Simulation summary

compound, symmetry, case, functional, result
YZr4N6, Cmcm, -, r2SCAN, surface energy of the most stable facet and termination in the N-rich limit 1.33 J/m^2; electron work function for the energetically most favorable surface orientation and termination in the nitrogen-rich limit 3.67 eV
orthorhombic TiTa2N4, "Cmcm, No. 63", -, r2SCAN, surface energy of the most stable facet and termination in the N-rich limit 1.28 J/m^2; electron work function for the energetically most favorable surface orientation and termination in the nitrogen-rich limit 4.13 eV
rhombohedral HfTiN2, "R-3m, No. 166", -, r2SCAN, surface energy of the most stable facet and termination in the N-rich limit 1.57 J/m^2; electron work function for the energetically most favorable surface orientation and termination in the nitrogen-rich limit 2.35 eV
orthorhombic MgHf3N4, "Cmmm, No. 65", rich: N, r2SCAN, surface energy of the most stable facet and termination in the N-rich limit 1.23 J/m^2; electron work function for the energetically most favorable surface orientation and termination in the nitrogen-rich limit 3.30 eV
monoclinic ScTi4N5, "C2/m, No. 12", rich: N, r2SCAN, surface energy of the most stable facet and termination in the N-rich limit 1.48 J/m^2; electron work function for the energetically most favorable surface orientation and termination in the nitrogen-rich limit 2.57 eV
orthorhombic Zr3SnN, "Cmcm, No. 63", -, r2SCAN, surface energy of the most stable facet and termination in the N-rich limit 1.45 J/m^2; electron work function for the energetically most favorable surface orientation and termination in the nitrogen-rich limit 3.83 eV
rhombohedral Hf3N, "R-3c, No. 167", -, r2SCAN, surface energy of the most stable facet and termination in the N-rich limit 2.02 J/m^2; electron work function for the energetically most favorable surface orientation and termination in the nitrogen-rich limit 4.02 eV
orthorhombic Zr5BN4, "Cmcm, No. 63", rich: N, r2SCAN, surface energy of the most stable facet and termination in the N-rich limit 1.45 J/m^2; electron work function for the energetically most favorable surface orientation and termination in the nitrogen-rich limit 1.89 eV
Ti3ZnN, Cmcm, -, r2SCAN, surface energy of the most stable facet and termination in the N-rich limit 1.85 J/m^2; electron work function for the energetically most favorable surface orientation and termination in the nitrogen-rich limit 4.05 eV
monoclinic Zr4N3, "C2/m, No. 12", -, r2SCAN, surface energy of the most stable facet and termination in the N-rich limit 1.62 J/m^2; electron work function for the energetically most favorable surface orientation and termination in the nitrogen-rich limit 2.79 eV
monoclinic Zr4N5, "C2/m, No. 12", -, r2SCAN, surface energy of the most stable facet and termination in the N-rich limit 1.29 J/m^2; electron work function for the energetically most favorable surface orientation and termination in the nitrogen-rich limit 3.17 eV
YTi4N4, I4/m, -, r2SCAN, surface energy of the most stable facet and termination in the N-rich limit 1.32 J/m^2; electron work function for the energetically most favorable surface orientation and termination in the nitrogen-rich limit 2.89 eV
cubic Ti8CN7, "Fm-3m, No. 225", -, r2SCAN, surface energy of the most stable facet and termination in the N-rich limit 1.47 J/m^2; electron work function for the energetically most favorable surface orientation and termination in the nitrogen-rich limit 2.73 eV
413 MAX phase AlTi4N3, -, -, r2SCAN, surface energy of the most stable facet and termination in the N-rich limit 1.92 J/m^2; electron work function for the energetically most favorable surface orientation and termination in the nitrogen-rich limit 3.48 eV
YZr3N4, Cmmm, rich: N, r2SCAN, surface energy of the most stable facet and termination in the N-rich limit 1.28 J/m^2; electron work function for the energetically most favorable surface orientation and termination in the nitrogen-rich limit 1.56 eV
cubic Hf3Zn3N, "Fd-3m, No. 227", -, r2SCAN, surface energy of the most stable facet and termination in the N-rich limit 1.67 J/m^2